When Mg2MoO4 (space group Pbca) is calculated with r²SCAN+U, quasi-harmonic to first order, the directionally averaged coefficient of linear thermal expansion α_L at 300 K from r2SCAN+U is 5.5 ppm/°C, the mean linear thermal expansion coefficient from 300 to 1000 K calculated with r2SCAN+U is 7.2 ppm/°C, the mean Grüneisen coefficient at 300 K using Hubbard-corrected r2SCAN is 0.95 and the αK_T at 300 K from r²SCAN+U is 2.70 MPa/K.